Crystal  Space group  Method  Remark  Mixing enthalpy with respect to P-3m1 Li<sub>2</sub>BaCaAs<sub>2</sub> and P-3m1 Li<sub>2</sub>BaCaSb<sub>2</sub> [meV/atom]
monoclinic Li<sub>2</sub>BaCaSbAs  C2/m, No. 12  SCAN  doubtful: it includes the strain energy of another functional's geometry  15.56